DFT results

1. monoclinic HfO₂ (space group P2₁/c), N(O)–Zr(Hf) pair, charge +2, spin 1/2, on the O site with 3 Hf at a mean 2.08 Å, about C1 symmetry, nucleus: O with 1 N at 1.38 Å, 2 Hf at 2.26 to 2.28 Å and 1 Zr at 2.28 Å, 1.38 Å from the atom with the most spin: DD-PBE0 on HSE06 geometries ¹⁷O hyperfine coupling (A_xx + A_yy + A_zz)/3 -12.6 MHz, ¹⁷O dipolar hyperfine coupling T (A∥ = a_iso + 2T) -22.3 MHz, ¹⁷O NQCC -11.6 MHz, spin density integrated over the atom's Voronoi cell 0.120 electrons
2. monoclinic ZrO₂ (space group P2₁/c), Mo(Zr), charge +1, spin 1/2, about C1 symmetry, nucleus: O with 3 Zr at 2.17 to 2.29 Å, 1 Mo at 2.19 Å and 1 O at 2.43 Å, 2.19 Å from the atom with the most spin: r²SCAN on HSE06 geometries (remark: in a test radical the isotropic part was over 25% off the all-electron value) ¹⁷O hyperfine coupling (A_xx + A_yy + A_zz)/3 -0.31 MHz, ¹⁷O dipolar hyperfine coupling T (A∥ = a_iso + 2T) -2.32 MHz
3. HfZrO4 (space group Pc), Si on Hf's site next to W on Hf's site, polar orthorhombic phase, Hf and Zr in alternate (001) planes, charge -1, spin 3/2, about C1 symmetry, nucleus: O with 1 Si at 1.67 Å and 2 Zr at 2.16 to 2.32 Å, 3.15 Å from the atom with the most spin: HSE06 ¹⁷O hyperfine coupling (A_xx + A_yy + A_zz)/3 -5.13 MHz, ¹⁷O dipolar hyperfine coupling T (A∥ = a_iso + 2T) -0.99 MHz, ¹⁷O NQCC -4.72 MHz, asymmetry parameter η 0.28, spin density integrated over the atom's Voronoi cell 0.031 electrons, l = 0 projected spin population in the atom's PAW sphere 0.002 electrons
4. alpha-Al₂O₃ (space group R3̄c), La(Al)–Oᵢ pair, charge -1, spin 1/2, about C1 symmetry, nucleus: O with 3 Al at 1.79 to 1.86 Å and 1 La at 2.55 Å, 2.13 Å from the atom with the most spin: PBEsol on HSE06 geometries (remark: this charge is never the stable one) ¹⁷O hyperfine coupling (A_xx + A_yy + A_zz)/3 -22.8 MHz, ¹⁷O dipolar hyperfine coupling T (A∥ = a_iso + 2T) -11.7 MHz, ¹⁷O NQCC 2.48 MHz, spin density integrated over the atom's Voronoi cell 0.067 electrons
5. β-Ga2O3 (space group C2/m), Ca on Ga's site next to a vacancy of O, charge +3, spin 1, on the Ga site with 4 O at a mean 1.84 Å and the O site with 3 Ga at a mean 1.91 Å, about C1 symmetry, nucleus: O with 3 Ga at 1.84 to 1.98 Å, 2.55 Å from the atom with the most spin: PBEsol on HSE06 geometries ¹⁷O hyperfine coupling (A_xx + A_yy + A_zz)/3 -10.6 MHz, ¹⁷O dipolar hyperfine coupling T (A∥ = a_iso + 2T) -14.8 MHz, ¹⁷O NQCC 2.29 MHz, spin density integrated over the atom's Voronoi cell 0.185 electrons
6. rock-salt MgO, Au(Mg), charge +2, spin 1/2, about D4h symmetry, nucleus: O with 5 Mg at 2.08 to 2.13 Å and 1 Au at 2.21 Å, 2.21 Å from the atom with the most spin, mean of 2 alike: PBEsol on HSE06 geometries ¹⁷O hyperfine coupling (A_xx + A_yy + A_zz)/3 -64.4 MHz, ¹⁷O dipolar hyperfine coupling T (A∥ = a_iso + 2T) -36.5 MHz, ¹⁷O NQCC -4.88 MHz, spin density integrated over the atom's Voronoi cell 0.226 electrons